Simulation summary

Calculations on the band of the antisymmetric N-H stretch of NH2 bonded to Si (one mode per cell) at the reacting site after the step NH3(g) → NH2* + H* (at the two atoms of one dimer (bare Si and bare Si)) on silicon (001) (clean, 2x1 reconstruction) (cell area 2.4 nm²) with PBEsol (remark: not checked against measurements; the product may have lower forms) yield an IR band intensity per simulation cell (electric field along the surface normal) of 0.0 km/mol. With PBEsol, we obtain for the band of the twist of NH2 bonded to Hf and Si (mixed with the rock of NH2 bonded to Hf and Si; one mode per cell) at the reacting site after the step N-H* + Hf(NEtMe)4 → N-Hf(NEtMe)3* + HNEtMe on (101)-oriented alpha-cristobalite SiO$_{2}$ with 4.9 surface NH$_{2}$ sites per nm² (cell area 1.6 nm²) (remark: not checked against measurements; one of several forms of this termination; the product may have lower forms) an IR band intensity per simulation cell (electric field along the surface normal) of 10 km/mol.